Computed values

* triclinic cadmium zinc telluride (CdZn3Te4) in P1, #1, cadmium-site gallium, site fraction 1/4: HSE06 (remark: doubtful: it includes the strain energy of another functional's geometry) substitution energy 1.42 eV
* Mg2Cd4SeTe5 in Pmm2, Li substituting for Mg (site 2 of 2), 1 in 4: HSE06 (remark: doubtful: it includes the strain energy of another functional's geometry) substitution energy 1.48 eV
* LiNbO3-type ZnTiO3 in R3c, #161, titanium-site zirconium, site fraction 1/8: HSE06 substitution energy -0.70 eV
* rhombohedral Y8As4P3S in R-3m, #166, phosphorus-site carbon, site fraction 1/6: r2SCAN+SOC (remark: doubtful: it includes the strain energy of another functional's geometry) substitution energy 3.43 eV
* rhombohedral palladium germanide (Pd3Ge4) in R-3m, #166, palladium-site zinc (next to 7 Ge and 1 Pd), site fraction 1/12: PET-OMat-S (machine-learned potential) substitution energy 1.06 eV
* Sr2Au3AgGa4 in C222, In substituting for Au (5-fold site), 1 in 9: vdW-DF2 substitution energy 0.98 eV
* cubic V2Si2O7 in Fd-3m, #227, oxygen-site chlorine (next to 2 Si), site fraction 1/28: r2SCAN+D3(BJ)-ATM (remark: doubtful: it includes the strain energy of another functional's geometry) substitution energy 5.72 eV
* tetragonal Ta-Pd-Bi compound TaPd6Bi in P4/mmm, #123, palladium-site platinum (next to 8 Pd and 4 Ta), site fraction 1/24: r2SCAN substitution energy -0.35 eV
* InGa3P3As in R3m, Si substituting for As, 1 in 4: r2SCAN substitution energy 1.40 eV
* VO2(R), vanadium-site titanium, site fraction 1/8: LDA (remark: doubtful: it includes the strain energy of another functional's geometry) substitution energy -1.82 eV
* YZnIn6 in P4/mmm, Sn substituting for In (site 1 of 2), 1 in 24: r2SCAN substitution energy 0.09 eV
* Ba2LaRuO6 in R-3, Pt substituting for Ru, 1 in 4: HSE06 (remark: not the ground state; doubtful: it includes the strain energy of another functional's geometry) substitution energy 2.72 eV
* tetragonal lanthanum palladium copper arsenide (La2PdCu3As4) in P-4m2, #115, lanthanum-site barium, site fraction 1/8: r2SCAN+SOC (remark: doubtful: it includes the strain energy of another functional's geometry) substitution energy 0.90 eV
* Sr4N2BrI in R-3m, P substituting for N, 1 in 8: HSE06 (remark: doubtful: it includes the strain energy of another functional's geometry) substitution energy -0.72 eV
* monoclinic SnPSe3 in Pc, #7, phosphorus-site germanium (site 1 of 2), site fraction 1/8: PBEsol substitution energy 0.27 eV
* trigonal niobium chromium aluminum carbide (Nb3CrAl2C2) in P3m1, #156, aluminum-site indium (15-fold site), site fraction 1/8: PBEsol substitution energy 0.49 eV